Computed values

DFT (PBE) predicts that ZrTiN2Cl2 (Pmm2) (remark: doubtful) has a conduction-band effective mass of 0.44 m_e.
DFT (PBEsol) predicts that ordered Mg0.25Cd0.75S0.25Se0.25Te0.5 (No. 25) has a conduction-band effective mass of 0.10 m_e.
r2SCAN meta-GGA gives ordered Mg2Sn0.5Si0.5O4 (No. 216) a conduction-band effective mass of 0.36 m_e.
GFN1-xTB (tight binding) gives a 2D slab of ordered ZrS1.5Se0.5 (remark: doubtful) a conduction-band effective mass of 1.30 m_e.
DFT-LDA predicts that a 2D slab of WS2 (No. 194) (thickness 1 layer) has a conduction-band effective mass of 0.31 m_e.
PBE+D3(BJ) gives a sheet of In2TeSe (R3m) (3 layers) a conduction-band effective mass of 0.13 m_e.
DFT (PBE) gives AlGa2Nb3N8 (No. 6) a conduction-band effective mass of 1.00 m_e.
GLLB-SC gives HfZrS4 (C2/m) (remark: doubtful) a conduction-band effective mass of 0.72 m_e.
When KTaO3 (perovskite, Pm-3m) is measured, the electron mass is 0.8 m_e (density-of-states, Seebeck coefficient). BLYP gives KTaO3 (No. 148) (remark: doubtful) a conduction-band effective mass of 2.95 m_e.
PBEsol+U gives TiGe2SiO8 (No. 59) a conduction-band effective mass of 0.80 m_e.
WC gives Ba2SrHfTi2O9 (No. 156) a conduction-band effective mass of 0.59 m_e.
DFT (PBEsol) predicts that ordered Ga0.25Al0.75As0.5Sb0.5 (No. 6) has a conduction-band effective mass of 0.09 m_e.
PBE+D3(BJ) gives In4TeSeS2 (Cm) a conduction-band effective mass of 0.10 m_e.
Experimentally, MoSe2 (P63/mmc) has an electron mass of 0.8 m_e (monolayer). DFT-LDA gives 3R-MoSe2 a conduction-band effective mass of 0.61 m_e.
PW91 predicts that ScIn2AlGa2N6 (No. 8) has a conduction-band effective mass of 0.17 m_e.
DFT-LDA gives Li4MgZnSiGeO8 (Pm) a conduction-band effective mass of 0.45 m_e.
r²SCAN+D3(BJ) predicts that In4Al2Se3S3 (No. 8) (remark: doubtful) has a conduction-band effective mass of 0.37 m_e.
PBE+D3(BJ) gives LaY3O4I4 (No. 107) a conduction-band effective mass of 1.53 m_e.
optB88-vdW predicts that a 2D slab of HfS3 (No. 11) (thickness 1 layer) has a conduction-band effective mass of 0.43 m_e.
PBE+D3(BJ) predicts that a sheet of beta-GaS (P63/mmc) (1 layer) (remark: doubtful) has a conduction-band effective mass of 0.54 m_e.
rev-vdW-DF2 predicts that AgCrP2Se6 (No. 5) has a conduction-band effective mass of 0.83 m_e.
r2SCAN meta-GGA predicts that ZnIn2Te2Se2 (No. 42) (remark: doubtful) has a conduction-band effective mass of 0.20 m_e.
r²SCAN+rVV10 gives a 2D slab of 3R-MoS2 (No. 160) (number of layers: 4) (remark: doubtful) a conduction-band effective mass of 0.72 m_e.
DFT (PBE) predicts that ZnCd5S2Se4 (No. 146) has a conduction-band effective mass of 0.09 m_e.